Computed values

Formula, Case, Method, Remark, Binding energy (positive if bound) relative to 2 separate atoms of interstitial F 5.1 Å into the amorphous HfO2 (Fermi level at mid-gap of amorphous In2O3) [eV], Binding energy (positive if bound) relative to 2 separate atoms of interstitial F 5.1 Å into the amorphous HfO2 (Fermi level at the CBM of amorphous In2O3) [eV]
oxygen vacancy with 2 incorporated fluorine atoms near the interface of amorphous HfO2 on amorphous In2O3, 2.0 Å into the a-HfO2 from interface 1, HSE06 hybrid DFT, one site in one model; a lower state of another sort isn't counted; a lower structure may be missing; its depth differs with its charge; not checked against measurements, 3.21, 3.21